Simulation summary

HSE06 hybrid DFT predicts that ZnCdSe2 in P-4m2 (remark: doubtful: it includes the strain energy of another functional's geometry) has a ΔE_mix vs. P4/nmm ZnSe and P4/nmm CdSe of 59.29 meV/atom.

MACE-MPA-0+D3(BJ) (machine-learned potential) predicts that Zn3CdSe4 in I-42m (remark: doubtful: the cell and its end members may not have kept one structure) has a ΔE_mix vs. P4/nmm ZnSe and P4/nmm CdSe of 19.40 meV/atom.